DFT results

CaAg$_{2}$Al in Pnma, #62; DFT-r2SCAN; calculated energy band gap 0.00 eV
Ti2RhN in R-3m; DFT-r2SCAN; real part of the dielectric function at 633 nm -2.1; ε$_{2}$ at 633 nm 21